According to HSE06, Ba2CaBi2CuF14 (C2/c) has a calculated electronic band gap of 4.61 eV.
According to r²SCAN+U, CuMoF6 (P-1) has a site-projected magnetic moment of Cu of -0.75 μB and a site-projected magnetic moment of Mo of 1.06 μB.
According to r2SCAN, Cs2NaSc3F12 (R-3m) has a minimum scandium–fluorine bond distance d_min of 1.96 Å, a minimum sodium–fluorine bond distance d_min of 2.30 Å and a minimum cesium–fluorine bond distance d_min of 3.08 Å.
At the r2SCAN level, Mg2HfPt3 (P-3m1) shows a real part ε1 of the complex permittivity for 633 nm light of -11 and an ε″(633 nm) of 8.0.
According to r²SCAN+U, Mo2O4(SO4) (P21) has a total magnetic moment per atom of 0.00 μ_B/atom.
At the r2SCAN level, LuPdZn (P-62m) shows a lightness in the CIE L*a*b* color space of 80, an a* (CIELAB colour) of 7, a colour coordinate b* of 10 and a C*ab of 12.
At the r2SCAN level, Mg6CuIn3 (P21/m) shows an average QTAIM atomic volume of Mg of 9.4 Å^3, an average QTAIM atomic volume of Cu of 36.7 Å^3 and an average QTAIM atomic volume of In of 42.4 Å^3.
According to r2SCAN, SrCa6La (C2/m) has an average lanthanum spin moment with its induced spin polarisation included of 2.73 μB.
According to r2SCAN, Au8Zn2Al (C2/m) has a ⟨q_Bader⟩(Au) of -0.42 e, a ⟨q_Bader⟩(Zn) of 0.68 e and a ⟨q_Bader⟩(Al) of 2.01 e.
At the r²SCAN+rVV10 level, Y4GaTe3 (Cmmm) shows a wavelength of the dip in R(λ) of 420 nm and a reflectivity at the bottom of the spectral dip of 26 %.
At the r2SCAN level, HfMnSb (Pnma) shows a calculated electronic band gap of 0.00 eV.
According to r²SCAN+U, Na2Mn2PdO6 (C2/m) has an electron DOS mass mde of 4.1 mₑ, an effective density of states in the conduction band at room temperature of 2.1e+20 cm⁻³, an E(next same-spin CB) − E(lowest CB) of 0.30 eV, a mh* of 9.6 mₑ, a m*_DOS,h of 10 mₑ and an effective density of states for holes at room temperature of 8.5e+20 cm⁻³.